DFT results

| Compound | Symmetry | System | Theory | Result | measured |
|---|---|---|---|---|---|
| MgZnO2 | - | (001) film, about 11 Å thick | DFT (PBEsol) | cell parameter a 4.236 Å; mean nearest-neighbour (NN) spacing 2.105 Å; thickness d from the bottommost to the topmost atom 8.618 Å | - |
| Ni2Cu | P-3m1 | - | DFT (PBE) | cell parameter a 2.505 Å; unit-cell parameter c 6.178 Å; density 8.946 g/cm³; mean nearest-neighbour (NN) spacing 2.486 Å; shortest interatomic distance d_min 2.477 Å | - |
| GaAl4As5 | Imm2, no. 44 | - | DFT (PBEsol) | cell parameter a 4.023 Å; b-axis lattice constant 20.10 Å; unit-cell parameter c 5.683 Å | - |
| SnCSi6 | P-42m, no. 111 | - | DFT (PBE) | cell parameter a 5.378 Å; unit-cell parameter c 5.254 Å | - |
| MgZn5O6 | R3, no. 146 | Cl_O (site 4 of 4), dopant: Cl, 16.7% | DFT (r2SCAN) | cell parameter a 5.817 Å; unit-cell parameter c 16.43 Å; avg. dopant–NN distance (4 neighbors) 2.454 Å; lattice volume change on a per-atom basis 12.70 % | - |
| antifluorite Na2Te | - | - | DFT (PBE) | cell parameter a 7.321 Å; density 2.938 g/cm³; mean nearest-neighbour (NN) spacing 3.170 Å; shortest interatomic distance d_min 3.170 Å | a = 7.31 Å (fluorite, X-ray diffraction), density 2.9 g/cm³ |
| TiCrP | P-62m, no. 189 | As_P (6-fold site), dopant: As, 11.1% | DFT (r2SCAN) | cell parameter a 6.394 Å; unit-cell parameter c 3.259 Å; avg. dopant–NN distance (6 neighbors) 2.370 Å; lattice volume change on a per-atom basis 1.315 % | - |
| HfSnO4 | Cmmm, no. 65 | - | DFT (PBEsol) | cell parameter a 6.785 Å; b-axis lattice constant 6.835 Å; unit-cell parameter c 3.199 Å; density 8.085 g/cm³; mean nearest-neighbour (NN) spacing 2.072 Å; shortest interatomic distance d_min 2.066 Å | - |